- Gd3Pd6Al2 (space group Im-3m): r2SCAN meta-GGA incompressibility 104 GPa
- Au5Ba (space group P6/mmm), (11-21) facet: r2SCAN meta-GGA r2SCAN energy change on adsorption of N2 without dissociation -0.17 eV
- Bi5Au2Sr5 (space group C2/m): r²SCAN+rVV10 total magnetic moment per atom 0.00 μB/atom
- Y2O2Te (space group I4/mmm), (100) surface: band alignment in G0W0 (on r²SCAN's bands) ionization energy (G0W0) 4.86 eV, G0W0 electron affinity 2.61 eV